Computed values

S substituting for Ge in plane 1 at the interface of amorphous Ti₀.₅₀(Si,Ge)0.50 on Si₀.₅Ge₀.₅ (site 3, with 3 Ti, 2 Ge and 1 Si neighbors, sample 2) / r2SCAN meta-GGA / ΔV on dopant incorporation: 4.48 Å³ / residual energy E_res after removing the dopant: 0.0024 eV / absolute residual ΔV after dopant removal: 0.78 Å³
P for Si in plane 4 (site 1, with 4 Si as neighbours) at a contact of amorphous Co0.50Si0.50 on Si, sample 2 / a tunnelling model on HSE06 (our DFT code, unrelaxed) / log10(contact resistivity in ohm-cm²): -9.42
oxygen atom moving along Si(III)-Si(III)-O at the interface between (001)-oriented silicon and SiO₂ (model B, entry no. 1, Si-Si bond length of 2.26 Å and Si-O-Si bond angle of 123 degrees) under an applied strain of -6.0% / HSE06 hybrid DFT / site energy difference (final site minus initial site): 6.41 eV / E_mig: 6.99 eV
(10-12) grain boundary in Ru with C at interstitial site 2, in a 2-fold supercell / r2SCAN meta-GGA / E_seg per defect: -0.944 eV / volume expansion per unit boundary area: 0.227 Å / specific GB resistivity γ: 0.5465 fΩ m²
oxygen on a monolayer of Re on Re on Ti(0001) / the mean of r2SCAN and BEEF-vdW (remark: the structure didn't stay intact) / Ead of O at 1/4 ML coverage: -3.87 eV / adsorption energy of oxygen on increasing the coverage from 1/4 to 1/2 ML: -4.26 eV / differential adsorption energy of oxygen on going from 1/2 to 1 monolayer: -2.76 eV / adsorbate-induced work function change at 1/4 ML: -0.09 eV / energy to exchange the top two layers with adsorbed oxygen: 0.00 eV per atom
oxygen adsorbed on Re(0001) strained by +3% / the mean of r2SCAN and BEEF-vdW / Ead of O at 1/4 ML coverage: -3.76 eV / adsorption energy of oxygen on increasing the coverage from 1/4 to 1/2 ML: -3.63 eV / adsorbate-induced work function change at 1/4 ML: 0.095 eV / perpendicular O–substrate stretch at θ = 1/4 ML: 518 cm^-1 / energy to exchange the top two layers with adsorbed oxygen: 0.00 eV per atom
Al-for-Si substitution at plane 2, site 1 (4-fold coordinated by Si) in wide sample 6 of the a-Ti₀.₅₀Si₀.₅₀-on-Si contact / r2SCAN (VASP, relaxed) / segregation energy relative to the bulk: -0.929 eV / electron Schottky barrier shift ΔφBn: 0.111 eV / ΔV on dopant incorporation: -0.636 Å³
substitutional boron impurity at the amorphous-Pt₀.₅₀Si₀.₅₀-on-Si contact (sample 2, atomic plane 1, Si site 1, first shell of 2 Pt and 2 Si) / r2SCAN (VASP, relaxed, spin orbit: False) / segregation energy relative to the bulk: -0.0314 eV / electron Schottky barrier shift ΔφBn: 0.0705 eV / ΔV on dopant incorporation: -13.9 Å³
substitutional indium impurity at the amorphous-Ti₀.₅₀Si₀.₅₀-on-Si contact (sample 11, atomic plane 3, Si site 4, first shell of 1 Ti and 4 Si) / PET-MAD (a learned potential, unrelaxed) / segregation energy relative to the bulk: -0.354 eV
Si⁰ → Si²⁺ → O hop of N in Si(001)/SiO₂ interface model B (entry 21, d_Si-Si = 2.35 Å, θ_Si-O-Si = 142°, strain ε = -1.2%) / HSE06 hybrid DFT / site energy difference (final site minus initial site): 3.80 eV / E_mig: 4.18 eV
oxygen on a monolayer of Os on Pt on Os(0001) at +4% strain / the mean of r2SCAN and BEEF-vdW / Ead of O at 1/4 ML coverage: -3.22 eV / adsorption energy of oxygen on increasing the coverage from 1/4 to 1/2 ML: -2.70 eV / differential adsorption energy of oxygen on going from 1/2 to 1 monolayer: -2.10 eV / adsorbate-induced work function change at 1/4 ML: -0.23 eV / perpendicular O–substrate stretch at θ = 1/4 ML: 391 cm^-1 / energy to exchange the top two layers with adsorbed oxygen: -0.16 eV per atom
Cu Σ7(111) twist GB / LDA (CP2K, unrelaxed, minimal basis) / specific GB resistivity γ: 0.1021 fΩ m²
Σ17(223) boundary in copper containing S in interstitial void 1 and missing both its loosely packed atom and its tightly packed atom / PET-MAD (a learned potential) / E_seg per defect: -0.734 eV / volume expansion per unit boundary area: 0.875 Å
Σ3(111) grain boundary in Mo with C at interstitial site 1 and O at interstitial site 3 / PET-MAD (a learned potential) / E_seg per defect: -1.48 eV / grain boundary excess energy: -0.956 J/m^2 / volume expansion per unit boundary area: 0.957 Å
B hopping along O-Si⁴⁺-O at a thick rough Si(001)/SiO2 interface, model C (around 24: Si-O-Si 136° and 125°) with charge +1 / PET-MAD (a learned potential) / site energy difference (final site minus initial site): -0.365 eV / E_mig: 2.18 eV
Ir Σ3(111) with substitutional Si at one expanded GB site in a cell of 2 times the boundary area / r2SCAN (our DFT code, on a learned potential's structure, mesh ang: 36, transmission mesh ang: 180) / specific GB resistivity γ: 0.7946 fΩ m²
form II of the (20-23) grain boundary in Ru / LDA (SIESTA, on a learned potential's structure, single-ζ) / specific GB resistivity γ: 0.6728 fΩ m²
oxygen on a monolayer of Mg on W(110) / PET-MAD (a learned potential) / Ead of O at 1/4 ML coverage: -5.21 eV / adsorption energy of oxygen on increasing the coverage from 1/4 to 1/2 ML: -5.66 eV / differential adsorption energy of oxygen on going from 1/2 to 1 monolayer: -3.01 eV / perpendicular O–substrate stretch at θ = 1/4 ML: 281 cm^-1
Sb_Si at the a-Ti₀.₅₀(Si,Ge)0.50/Si₀.₅Ge₀.₅ contact (sample 11, plane 1, site 2, neighbours: 2 Ge, 2 Si) / r2SCAN meta-GGA / ΔV on dopant incorporation: 10.2 Å³ / residual energy E_res after removing the dopant: 0.00051 eV / absolute residual ΔV after dopant removal: 0.027 Å³
Ge hopping along Si⁰-Si²⁺-O at a Si(001)/SiO2 interface, model B (entry 12: Si-Si 2.34 Å, Si-O-Si 138°) at +4.0% strain / PET-MAD (a learned potential) / form. energy w.r.t. the atom in c-Si: 3.42 eV / site energy difference (final site minus initial site): -0.847 eV
oxidative addition of the H₃C–SiH₂CH₃ bond to CHF / OrbMol (a learned potential, on PBE0 structures) / barrier to insertion: 17.89 kJ mol⁻¹ / reaction energy ΔE: -328.01 kJ mol⁻¹ / singlet–triplet separation of the inserting reagent: 65.71 kJ mol⁻¹
As for Si in plane 3 (site 4, with 4 Si as neighbours) at a contact of amorphous Ti0.50Si0.50 on Si, sample 17 / r2SCAN (VASP, relaxed) / segregation energy relative to the bulk: -0.319 eV / electron Schottky barrier shift ΔφBn: -0.295 eV / ΔV on dopant incorporation: 6.27 Å³
S-substituted (10-13) grain boundary of Ru (small-volume site) / r2SCAN meta-GGA / E_seg per defect: -0.949 eV / volume expansion per unit boundary area: 0.640 Å / specific GB resistivity γ: 0.5461 fΩ m²
O* on the Mo(110)-supported W monolayer / r2SCAN (our DFT code, four layers) / Ead of O at 1/4 ML coverage: -4.32 eV / adsorbate-induced work function change at 1/4 ML: -0.15 eV
interstitial In in the amorphous film of an a-Ti₀.₃₃(Si,Ge)0.67/Si₀.₅Ge₀.₅ contact (site 1, 3 Ti, 5 Ge and 4 Si neighbors, sample 2) / PET-MAD (a learned potential, unrelaxed) / segregation energy relative to the bulk: 0.275 eV
N hopping along Ge(for Si¹⁺)-B(for O)-Ge(for Si³⁺) at a Si(001)/SiO2 interface, model B (across 31: Si-O-Si 167°) at +8.5% strain / PET-MAD (a learned potential) / site energy difference (final site minus initial site): -0.544 eV / E_mig: 1.74 eV
Pb migration along Si⁰–Ge–O (Ge replacing Si³⁺) at the Si(001)/SiO₂ interface under +2.5% strain (model A, entry 1, Si–Si bond length 2.39 Å, Si–O–Si bond angle 118°) / PET-MAD (a learned potential) / form. energy w.r.t. the atom in c-Si: 2.42 eV / site energy difference (final site minus initial site): -1.10 eV
C diffusion hop along the Ge–Si¹⁺–O path with Ge on the Si⁰ site in Si(110)/SiO₂ interface model C (entry 47, d(Si–Si) = 2.35 Å, ∠Si–O–Si = 141°) at strain ε = -2.0% / r2SCAN (VASP, relaxed, arrangements: 3) / form. energy w.r.t. the atom in c-Si: 1.90 eV / site energy difference (final site minus initial site): 1.96 eV
O* on the Mo(110)-supported Ti monolayer / r2SCAN (our DFT code) / Ead of O at 1/4 ML coverage: -6.09 eV / adsorption energy of oxygen on increasing the coverage from 1/4 to 1/2 ML: -5.70 eV / differential adsorption energy of oxygen on going from 1/2 to 1 monolayer: -4.70 eV / adsorbate-induced work function change at 1/4 ML: -0.27 eV / perpendicular O–substrate stretch at θ = 1/4 ML: 505 cm^-1
Σ3(112) grain boundary in Cu with C in hole 1 and C in hole 3 and its roomy atom taken out and its tight atom taken out / r2SCAN (our DFT code, relaxing) / E_seg per defect: -0.483 eV / grain boundary excess energy: 1.08 J/m^2 / volume expansion per unit boundary area: 1.43 Å / specific GB resistivity γ: 1.341 fΩ m²
oxygen adsorbed on Mo(110) strained by +2.1% / the mean of r2SCAN and BEEF-vdW / Ead of O at 1/4 ML coverage: -4.31 eV / adsorption energy of oxygen on increasing the coverage from 1/4 to 1/2 ML: -4.02 eV / differential adsorption energy of oxygen on going from 1/2 to 1 monolayer: -3.50 eV / perpendicular O–substrate stretch at θ = 1/4 ML: 467 cm^-1 / energy to exchange the top two layers with adsorbed oxygen: 0.00 eV per atom
B for Ge in the film (site 3, with 5 Ti and 2 Ge as neighbours) at a contact of amorphous Ti0.50(Si,Ge)0.50 on Si0.5Ge0.5, sample 3 / r2SCAN meta-GGA / ΔV on dopant incorporation: -0.653 Å³ / residual energy E_res after removing the dopant: -0.0015 eV / absolute residual ΔV after dopant removal: 1.0 Å³